First-principles data

BiAg<sub>3</sub>Se<sub>4</sub> (space group C2/m, #12) by LDA -> near-Fermi-level density of states (DOS, window half-width ≈ 0.2 eV) 0.409 states/eV per atom
L10 FeNi (space group P4/mmm, #123), +1.2% [001]/[100] shear strain by HSE06 (remark: doubtful: it relaxed to a cell whose proportions differ from the given one's by over 8%) -> near-Fermi-level density of states (DOS, window half-width ≈ 0.2 eV) 0.271 states/eV per atom, spin polarization near the Fermi level -21.04 %, max. atomic spin moment m<sub>s</sub> 3.422 μB, strain energy E<sub>s</sub> 0.418 meV atom⁻¹, shear stress τ 0.936 GPa; vs measured: unstrained Fe0.5Ni0.5 (alloy, Fm-3m): ordered moment = 2.6 μB (for Fe, neutron diffraction and magnetometry)
W<sub>5</sub>TaTi<sub>2</sub> (space group C2/m, #12) by LDA -> near-Fermi-level density of states (DOS, window half-width ≈ 0.2 eV) 0.957 states/eV per atom
Zn4SeTe3 (space group R-3m), on the lattice of Sn4SeTe3 by r2SCAN -> near-Fermi-level density of states (DOS, window half-width ≈ 0.2 eV) 0.463 states/eV per atom
Pb<sub>2</sub>Cu<sub>2</sub>ScCa (space group P-3m1, #164), (0001)-plane biaxial strain: +1.5% by vdW-DF3-opt2 -> near-Fermi-level density of states (DOS, window half-width ≈ 0.2 eV) 0.499 states/eV per atom, average in-plane normal stress (+ tensile, − compressive) 0.807 GPa
Ti2SSe2Te (space group P3m1) by r2SCAN+rVV10 -> near-Fermi-level density of states (DOS, window half-width ≈ 0.2 eV) 0.316 states/eV per atom
MnLa<sub>2</sub>O<sub>2</sub> (space group I4/mmm, #139) by r2SCAN (remark: not the ground state; doubtful: it relaxed to a cell whose proportions differ from the given one's by over 8%) -> near-Fermi-level density of states (DOS, window half-width ≈ 0.2 eV) 0.512 states/eV per atom, spin polarization near the Fermi level 18.80 %, Hill-averaged shear modulus G<sub>H</sub> 26.05 GPa, isotropic Young's modulus in the Voigt–Reuss–Hill (VRH) scheme 65.31 GPa, C<sub>11</sub> 100.7 GPa, C<sub>12</sub> 28.95 GPa
SrIrZn (space group P-6m2) by PBEsol -> near-Fermi-level density of states (DOS, window half-width ≈ 0.2 eV) 0.357 states/eV per atom, average electron speed at the Fermi level 6.337 10⁵ m/s, Hill-averaged shear modulus G<sub>H</sub> 30.40 GPa, isotropic Young's modulus in the Voigt–Reuss–Hill (VRH) scheme 80.20 GPa, C<sub>11</sub> 150.3 GPa, C<sub>12</sub> 92.41 GPa
Mo<sub>2</sub>ZrHfSi<sub>2</sub> (space group Cm, #8) by r2SCAN+SOC -> near-Fermi-level density of states (DOS, window half-width ≈ 0.2 eV) 0.534 states/eV per atom
Sc3HfCu2 (space group P4/mmm) by optPBE-vdW -> near-Fermi-level density of states (DOS, window half-width ≈ 0.2 eV) 0.987 states/eV per atom
Mo<sub>3</sub>NbTaW (space group Cmm2, #35) by HSE06 -> near-Fermi-level density of states (DOS, window half-width ≈ 0.2 eV) 0.413 states/eV per atom
Cu3Au2Sn (space group C2/m), -3% biaxial strain in the (010) plane, other dimensions held by PBEsol -> near-Fermi-level density of states (DOS, window half-width ≈ 0.2 eV) 0.290 states/eV per atom, strain energy E<sub>s</sub> 27.07 meV atom⁻¹, average in-plane normal stress (+ tensile, − compressive) -10.31 GPa
HfTiSn2 (space group P4/mmm), on the lattice of HfTiAl2 by LDA -> near-Fermi-level density of states (DOS, window half-width ≈ 0.2 eV) 0.503 states/eV per atom, average electron speed at the Fermi level 5.364 10⁵ m/s
GaSrSi (space group P-6m2, #187) by HSE06 -> near-Fermi-level density of states (DOS, window half-width ≈ 0.2 eV) 0.296 states/eV per atom, average electron speed at the Fermi level 7.458 10⁵ m/s
CoAuP (space group P4/nmm) by WC -> near-Fermi-level density of states (DOS, window half-width ≈ 0.2 eV) 1.009 states/eV per atom
Al<sub>2</sub>NbHf<sub>3</sub> (space group P-3m1, #164) by v2-sregTM -> near-Fermi-level density of states (DOS, window half-width ≈ 0.2 eV) 0.884 states/eV per atom
AgY<sub>2</sub>Li (space group P4/mmm, #123) by r2SCAN -> near-Fermi-level density of states (DOS, window half-width ≈ 0.2 eV) 0.712 states/eV per atom, average electron speed at the Fermi level 4.069 10⁵ m/s
Mo<sub>4</sub>W<sub>3</sub>Nb<sub>2</sub> (space group P-3m1, #164), (0001)-plane biaxial strain: +1% by HSE06 -> near-Fermi-level density of states (DOS, window half-width ≈ 0.2 eV) 0.325 states/eV per atom, strain energy E<sub>s</sub> 4.191 meV atom⁻¹, average in-plane normal stress (+ tensile, − compressive) 4.292 GPa
Ag<sub>3</sub>YMg<sub>2</sub> (space group P4/mmm, #123) by OFR2 -> near-Fermi-level density of states (DOS, window half-width ≈ 0.2 eV) 0.488 states/eV per atom
GaRuMg (space group Pmmm, #47), (100)-plane biaxial strain: +1.6% by HISS -> near-Fermi-level density of states (DOS, window half-width ≈ 0.2 eV) 0.314 states/eV per atom, average electron speed at the Fermi level 7.500 10⁵ m/s, strain energy E<sub>s</sub> 5.402 meV atom⁻¹, average in-plane normal stress (+ tensile, − compressive) 2.915 GPa
ordered Si<sub>0.5</sub>Ge<sub>0.1</sub>Sn<sub>0.4</sub> (space group R3m, #160), under an applied pressure of 4 GPa by r2SCAN-L -> near-Fermi-level density of states (DOS, window half-width ≈ 0.2 eV) 0.020 states/eV per atom
DyCa<sub>2</sub>S<sub>3</sub> (space group P-3m1, #164) by r2SCAN -> near-Fermi-level density of states (DOS, window half-width ≈ 0.2 eV) 0.994 states/eV per atom, spin polarization near the Fermi level -82.90 %, max. atomic spin moment m<sub>s</sub> 4.428 μB
Y2ZnC (space group P63/mmc) by r2SCAN -> near-Fermi-level density of states (DOS, window half-width ≈ 0.2 eV) 0.930 states/eV per atom
AuTa (space group P4/mmm, #123) by r2SCAN -> near-Fermi-level density of states (DOS, window half-width ≈ 0.2 eV) 0.609 states/eV per atom, average electron speed at the Fermi level 6.724 10⁵ m/s
NiAs-type NbS by LDA -> near-Fermi-level density of states (DOS, window half-width ≈ 0.2 eV) 0.647 states/eV per atom, average electron speed at the Fermi level 5.218 10⁵ m/s
InCuSb (space group P3m1, #156) by LDA -> near-Fermi-level density of states (DOS, window half-width ≈ 0.2 eV) 0.430 states/eV per atom, average electron speed at the Fermi level 10.24 10⁵ m/s
ZnSn<sub>2</sub>N (space group C2/m, #12) by PBEsol -> near-Fermi-level density of states (DOS, window half-width ≈ 0.2 eV) 0.313 states/eV per atom, average electron speed at the Fermi level 9.056 10⁵ m/s
InZnCuBa (space group R3m, #160) by r2SCAN -> near-Fermi-level density of states (DOS, window half-width ≈ 0.2 eV) 0.571 states/eV per atom, average electron speed at the Fermi level 4.639 10⁵ m/s
GaPtCa<sub>2</sub>O<sub>6</sub> (space group R-3, #148) by r2SCAN-L -> near-Fermi-level density of states (DOS, window half-width ≈ 0.2 eV) 0.538 states/eV per atom
Ga<sub>2</sub>BaGe<sub>2</sub> (space group I4/mmm, #139), at the lattice parameters of BaSn<sub>2</sub>Ge<sub>2</sub> by LDA (VWN) -> near-Fermi-level density of states (DOS, window half-width ≈ 0.2 eV) 0.612 states/eV per atom
NbTaHfC<sub>2</sub> (space group Imm2, #44) by PBEsol -> near-Fermi-level density of states (DOS, window half-width ≈ 0.2 eV) 0.303 states/eV per atom, Hill-averaged shear modulus G<sub>H</sub> 142.1 GPa, isotropic Young's modulus in the Voigt–Reuss–Hill (VRH) scheme 352.1 GPa, Poisson's ratio from the Hill-averaged bulk and shear moduli 0.239, speed of sound (longitudinal, polycrystalline) 5.950 km/s, aggregate shear-wave velocity V<sub>S</sub> 3.486 km/s
SiGe (space group R3), at 2.5 GPa by GAM -> near-Fermi-level density of states (DOS, window half-width ≈ 0.2 eV) 0.081 states/eV per atom